r²SCAN gives a threefold-coordinated As with a dangling bond (bonded to three Ga) near the HfO2/GaAs(110) interface (1.2 Å into the GaAs from interface 2, the lower (110) face of GaAs against HfO2, total charge 0, reaction: As• + HF → As-F + H) (remark: one path at one site in one model; the dangling bond's spin starts on another atom; the released atom ends up bonded, not free; an end point may not be fully relaxed; more than one step, with one saddle converged; the path dips below its start; the reactants have a lower arrangement; only H's modes are counted; not checked against measurements) a forward-barrier shift from zero-point motion with hydrogen of -0.170 eV, a change in forward barrier height due to zero-point energy, deuterated of -0.121 eV, a zero-point energy correction to the reverse barrier for hydrogen of -0.089 eV, a zero-point vibrational energy correction to the reverse activation barrier, deuterium isotope of -0.063 eV, a reaction-energy shift from zero-point motion for ¹H of -0.082 eV and a zero-point energy contribution to ΔE of reaction, with deuterium of -0.058 eV.